First-principles data

a W vacancy in a stack of monoclinic HfO2(010) between W(110) electrodes with 5.6 more O per nm², in the electrode's outer plane at interface 1, at a site bonded to 1 O + 10 W, 9.4×10¹³ per cm²
functional: PBEsol
remark: one site in one model; only its sign was checked against measurements
electron injection barrier shift (positive = EWF increase): -0.08 eV

O vacancy in amorphous HfO₂ stack with TiN(111) electrodes and 5.2 extra O per nm², interface 2, 1.6 Å from the electrode's outermost plane, site bonded to 3 Hf and 3 Ti, 8.6×10¹³ /cm²
functional: HSE06
remark: one site in one model; run without spin; only its sign was checked against measurements
electron injection barrier shift (positive = EWF increase): -0.24 eV

interstitial O in a stack of amorphous ZrO2 between TiN(001) electrodes, 2.0 Å from the electrode's outer plane at interface 2, 8.6×10¹³ per cm²
functional: PBEsol
remark: one site in one model; the defect moves or rebonds away from this site; includes a wider rearrangement of the stack; the oxide holds a little charge at the Fermi level; only its sign was checked against measurements
electron injection barrier shift (positive = EWF increase): -0.01 eV

oxygen vacancy in the O-enriched (+5.6 O/nm²) TiN(111)/o-Hf₀.₅Zr₀.₅O₂/TiN(111) heterostructure, in Hf₀.₅Zr₀.₅O₂ (orthorhombic), d = 4.0 Å from the outer electrode plane at interface 2, bonded neighbors 2 Hf + 2 Zr, 6.3x10^13 cm^-2
functional: LAK
remark: one site in one model; the oxide holds a little charge at the Fermi level; only its sign was checked against measurements
electron injection barrier shift (positive = EWF increase): 0.01 eV